Simulation summary

r²SCAN run on CaY3Cu4 (R-3m, rhombohedral) finished: bare intraband plasma frequency ħω_p = 4.89 eV, smallest principal value of unscreened ħω_p = 4.62 eV, ħω of the lowest plasmon = 10.28 eV, plasmonic quality factor −ε_1/ε_2 at 633 nm = 0.70, solar absorptance of an opaque sample = 37 %, luminous transmittance of a 10 nm thick film = 54 %
r²SCAN run on MgAl2SnO6 (R3, rhombohedral) finished: energy separation ΔE to the next valence band = 0.00 eV
r²SCAN run on Bi2GaTaO7 (Imma) finished: pressure coefficient of the band gap dE_g/dP = 0.3 meV/GPa, calculated band-gap deformation potential dE_g/d ln V = -0.05 eV, calculated volume deformation potential of the minimum direct band gap = -0.05 eV, B = 182 GPa
r²SCAN run on Ta5Nb4Al (C2/m, monoclinic) finished: bare intraband plasma frequency ħω_p = 3.27 eV, smallest principal value of unscreened ħω_p = 2.88 eV, ħω of the lowest plasmon = 21.23 eV, plasmonic quality factor −ε_1/ε_2 at 633 nm = 0.53, solar absorptance of an opaque sample = 33 %, luminous transmittance of a 10 nm thick film = 24 %
r²SCAN run on Cs2Pu(PO4)2 (P-3m1) finished: VB1–VB2 splitting in the spin channel of the VBM = 0.12 eV
r²SCAN shifted to the HSE06 gap run on ZnSnP2O7 (P-1, triclinic) finished: 589 nm refractive index for polarization 43° off the c-axis = 1.72, real part of the refractive index at 589 nm with the electric field 24° off the a axis = 1.76, index of refraction at 589 nm along a principal axis tilted 55° from b = 1.84
r²SCAN+U shifted to the HSE06 gap run on VSbO2Cl (P2_1/m, monoclinic) finished: calculated absorption onset energy minus bandgap = 0.32 eV, E_onset (direct absorption, α = 10/μm) = 3.96 eV, α_dir(589 nm) = 0.00 per μm, η_max of an ideal 0.5 μm thick solar cell (direct transitions only) = 10.5 %
r²SCAN run on SrAuAs2 (Cmcm) finished: imaginary part of the dielectric constant due to interband transitions at 0.5 eV = 21, imaginary part of the dielectric constant due to interband transitions at 0.75 eV = 11, imaginary part of the dielectric constant due to interband transitions at 1 eV = 8.9, imaginary part of the dielectric constant due to interband transitions at 1.25 eV = 7.0, imaginary part of the dielectric constant due to interband transitions at 1.5 eV = 5.3, imaginary part of the dielectric constant due to interband transitions at 2 eV = 6.9
r²SCAN+rVV10 run on Cs3NaU3S8 (R-3m, rhombohedral) finished: electron effective mass in the ab plane = 2.8 m0
HSE run on FeGaCl5 (C2/c, monoclinic) finished: largest sphere-integrated Fe moment magnitude = 3.57 μB
r²SCAN+SOC run on BiCuSCl2 (Cmcm, orthorhombic) finished: magnitude of the valence-band spin splitting = 0.00 meV, valence-band spin-splitting coefficient α = 0.00 eV Å, conduction-band spin splitting Δ_c = 0.00 meV, conduction-band spin-splitting coefficient α = 0.00 eV Å
r²SCAN+rVV10 run on La9CSb5O4 (P4/n, tetragonal) finished: 5d orbital population per La atom (occupied states) = 1.7, barycentre of the filled part of the La 5d band referenced to the Fermi energy = -2.93 eV, 4f orbital population per La atom (occupied states) = 0.2, barycentre of the filled part of the La 4f band referenced to the Fermi energy = -2.44 eV, 2p orbital population per C atom (occupied states) = 3.0, barycentre of the filled part of the C 2p band referenced to the Fermi energy = -1.14 eV